Within DFT-r2SCAN, a native lithium interstitial (Li_i) in ordered LiIn0.5Ga0.5S2 in P2_1, No. 4 is found to have a binding energy of an extra lithium atom to the host lattice of -0.06 eV, a voltage for inserting one lithium atom of -0.06 V, an effective volume of one added lithium atom of 11.9 Å³, a M_tot(host cell + one Li atom) − M_tot(host cell) of 1 Bohr magnetons and an onset potential for lithium insertion of -0.06 V.